Calculations on an added F atom (bonded to 1 Si at 1.59 Å; 0.9 Å into the amorphous SiO2 from the Si/SiO2 interface at the channel's lower face) at a Si dangling bond (backed by two Si and one O) with added F (charge 0; 0.2 Å into the amorphous SiO2 from the Si/SiO2 interface at the channel's lower face) in a stack of Si(001) channel with La-doped HfO2/SiO2 as gate dielectric with HSE (remark: one small model of the interface) yield a ground-state F partial charge from intrinsic atomic orbitals of -0.54 e.